DFT results

With PW6B95-D3(BJ)//ωB97X-D3(BJ), we obtain for a ligand-exchange intermediate for PtF₆(g) + SiCl₄(g) → PtClF₅(g) + SiCl₃F(g) (triplet, whose only reacting bonds are the old Pt-F and the new Si-F) (remark: not checked against measurements; strong spin-orbit coupling is left out) a 298 K enthalpy referenced to the isolated reactants of -79.5 kJ/mol.
With r2SCAN, we obtain for an O atom (neighbours Ga at 1.91 Å (which has 4 O), In at 2.05 Å (4 O), In at 2.19 Å (5 O); 3.4 Å from the defect) at an O vacancy with one H 3.4 Å away (charge 0; as H on metal; the missing O was bonded to 3 In and 1 Ga; the metals nearest to the vacant site are In at 1.6 Å, Ga at 2.2 Å, In at 2.3 Å, In at 3.3 Å and Ga at 3.6 Å) in amorphous In-Ga oxide (In:Ga = 1:1) (remark: not checked against measurements; a learned potential made the glass; this form is never the stable one in HSE06) an A_iso(¹⁷O) of -37.1 MHz, a principal ¹⁷O HFCC (smallest in magnitude) of -25.3 MHz, an intermediate-magnitude ¹⁷O A-tensor principal component of -25.6 MHz and a principal ¹⁷O hyperfine coupling constant of largest magnitude of -60.6 MHz.
With LAK on r²SCAN geometries, we obtain for ZnO:Ti (P6₃mc) with [Ti] = 5.9×10²⁰ cm⁻³ (1.39% of Zn sites) (periodic neutral impurities, r2SCAN lattice of the undoped host, spin-orbit coupling neglected) (remark: the same calculation in HSE06 missed its lab check) a rigid-band blue shift of the absorption edge of the undoped host at the same electron density of 1.319 eV, a rigid-band conductivity effective mass of the pure host at the same free-electron density of 0.469 m_0 and an unscreened ħω_p (undoped host, rigid bands, same electron concentration) of 1.86 eV.
Calculations on the reaction SiH4* → SiH3* + H* on Si-terminated TaSi2(10-12) precovered with 7.9 CH3 per nm² (1.53 nm² cell) with rev-vdW-DF2 (remark: this method missed its lab check on clean surfaces' barriers; the surface itself rearranges; the layer rearranges into a higher form than its reference, and a lower one may exist; it may split as it lands; the layer has a lower arrangement that the search missed) yield an activation energy (Ea) relative to the adsorbed reactant state of 0.20 eV.
With r²SCAN+rVV10, we obtain for initially bare GaN(10-10), after adsorbing 4.1 HBr per nm² (0.99 nm² cell) a number of cleaved back bonds in the supercell of 0.
Calculations on the dissociation of adsorbed HCOOH to adsorbed COOH and H on Ir(111) with 1.9 preadsorbed acetylacetonate ligands per nm² (1.61 nm² cell, acac: acetylacetonate) with rev-vdW-DF2 (remark: this method missed its lab check on clean surfaces' barriers; any barrier to entering the layer is left out) yield a transition-state energy relative to the gas-phase reactant of -0.29 eV.
With r2SCAN, we obtain for an interstitial hydrogen atom adjacent to substitutional aluminum on the zinc site in zinc telluride (ZnTe) (charge 0, C3v symmetry, local vibrational mode: the 3rd highest of 3, 2-fold degenerate) a fractional contribution of the defect's aluminum atom to the kinetic energy of the mode of 0.88, a kinetic energy fraction of the mode localised on the largest contributor of the 3 Te neighbours at 2.65 Å from the defect Al of 0.04, a kinetic energy fraction of the mode localized on the 2nd largest contributor of the 3 Te neighbors at 2.65 Å from the defect Al of 0.04 and a fraction of the mode's kinetic energy on a Te atom 2.65 Å from the defect's Al atom (3rd largest fraction among 3 such atoms) of 0.04.
Calculations on interstitial H next to a vacancy of Al in Al in Fm-3m with r2SCAN yield a relaxation volume in a 216-site supercell of -1.9 Å^3, a minimum interatomic distance between the defect atom and Al of 1.83 Å and a distance from the H defect atom to the center of the vacant site of 1.56 Å.